{"compound": "H-saturated Ge(100)-2×1 (two H per dimer, one on each Ge)", "system": "band of the torsion of CH3 bonded to N (mixed with the skeletal bend at Hf bonded to Ge and three N; 3 modes per cell) at the reacting site after the step Ge-H* + Hf(NMe2)4 → Ge-Hf(NMe2)3* + HNMe2, 1.3 nm² supercell", "method": "r2SCAN+rVV10", "remark": "the product may have lower forms", "harmonic wavenumber (as seen by a field normal to the surface) [cm-1]": 321, "harmonic wavenumber (as seen by a field parallel to the surface) [cm-1]": 315}
{"compound": "hydroxylated hexagonal La2O3(0001) at a coverage of 10.0 OH per nm²", "system": "loss peak (mostly the O-H stretch of OH bonded to three La) in the infrared difference spectrum (after less before, reacting groups only, field normal to the surface, 20 cm-1 line width) of the step O-H* + MoO2Cl2 → O-MoO2Cl* + HCl, 1.2 nm² supercell", "method": "r2SCAN+rVV10", "remark": "such values missed their lab check in r2SCAN+rVV10; one of several forms of this termination; the product may have lower forms", "harmonic wavenumber [cm-1]": 3819}
{"compound": "(101)-oriented alpha-cristobalite SiO2 with 4.9 Q3 Si-OH surface sites per nm²", "system": "band of the symmetric C-H stretch of CH2 bonded to two C (one mode per cell) at the reacting site before the step O-Ru(EtCp)* + N2H4 → O-Ru(NHNH2)* + EtCpH (earlier: Ru(EtCp)(dmpd) binds at O-H and loses dmpd as Hdmpd; dmpd = 2,4-dimethylpentadienyl), 1.6 nm² supercell", "method": "r2SCAN+rVV10", "remark": "such values missed their lab check in r2SCAN+rVV10", "harmonic wavenumber [cm-1]": 2990, "anharmonic wavenumber (Morse estimate) [cm-1]": 2861, "harmonic wavenumber with D in place of H [cm-1]": 2178}
{"compound": "wurtzite gallium mononitride", "space_group": "P63mc, No. 186", "system": "Sn incorporated on the Ga sublattice next to B incorporated on the Ga sublattice, charge +1, C1 symmetry, local vibrational mode: the 2nd highest of 7", "method": "r²SCAN", "remark": "may lie within the host's longitudinal optical band", "harmonic wavenumber [cm-1]": 760, "harmonic wavenumber (¹⁰B in place of ¹¹B at the defect's B) [cm-1]": 775}
{"compound": "bare Ru(0001)", "system": "band of the scissor of CH2 bonded to N and Ru (mixed with the umbrella of CH3 bonded to N; one mode per cell) at the reacting site after the step NMe2* → MeN=CH2* + H* (earlier: NMe2 is adsorbed alone), 1.0 nm² cell", "method": "rev-vdW-DF2", "remark": "such values missed their lab check in r2SCAN+rVV10; the product may have lower forms", "harmonic wavenumber [cm-1]": 1399}
{"compound": "OH-terminated amorphous InGaZnO4 (6.9 OH nm⁻²)", "system": "band of the Ga-O stretch of OH bonded to Ga and Mo (one mode per cell) at the reacting site before the step O-H* + O-MoO2Cl* → (O)2MoO2* + HCl (earlier: MoO2Cl2 binds at O-H and loses Cl as HCl), 1.2 nm² supercell", "method": "rev-vdW-DF2", "remark": "such values missed their lab check in r2SCAN+rVV10; one small patch, and a learned potential made the glass", "harmonic wavenumber [cm-1]": 562}
{"compound": "hydroxylated m-HfO2(-111) (2.3 terminal OH and 2.3 μ-OH per nm²)", "system": "band of the scissor of CH2 bonded to Al and C (2 modes per cell) at the reacting site after the step O-H* + AlEt3 → O-AlEt2* + C2H6, 1.3 nm² supercell", "method": "rev-vdW-DF2", "remark": "such values missed their lab check in r2SCAN+rVV10; the product may have lower forms", "harmonic wavenumber (intensity-weighted mean) [cm-1]": 1393}
{"compound": "β-Si3N4(0001) functionalized with NH2 at 6.0/nm² and NH at 6.0/nm²", "system": "band of the bend of CH bonded to two C and Ru (mixed with the C-C stretch of CH bonded to two C and Ru; the 3rd highest in wavenumber of 4 such; 2 modes per cell) at the reacting site after the step N-H* + RuCp2 → N-Ru(C5H5)* + CpH, 1.5 nm² supercell", "method": "HSE06-D3(BJ)", "remark": "such values missed their lab check in r2SCAN+rVV10; the product may have lower forms", "harmonic wavenumber (intensity-weighted mean) [cm-1]": 1020}
{"compound": "adsorbate-free Rh(111)", "system": "band of the antisymmetric Rh-O stretch of O bonded to three Rh (2 modes per cell) at the reacting site after the step OMe* → O* + CH3* (earlier: OMe is adsorbed alone), 1.0 nm² supercell", "method": "GGA-PBEsol", "remark": "such values missed their lab check in r2SCAN+rVV10; the product may have lower forms", "harmonic wavenumber (intensity-weighted mean) [cm-1]": 380}
{"compound": "cubic yttrium sesquioxide", "space_group": "Ia-3, No. 206", "system": "N incorporated on the O sublattice next to Ge incorporated on the Y sublattice, charge -2, C1 symmetry, local vibrational mode: the only one, mainly a stretch of Ge-N", "method": "RPBE at r2SCAN's lattice", "remark": "its lab check passed, but had no case like this", "harmonic wavenumber [cm-1]": 665}
{"compound": "cubic diamond (carbon)", "system": "B on a lattice site next to Al on a lattice site, charge +1, nearly C3v symmetry, local vibrational mode: the highest of 2", "method": "RPBE at r2SCAN's lattice", "harmonic wavenumber [cm-1]": 1363}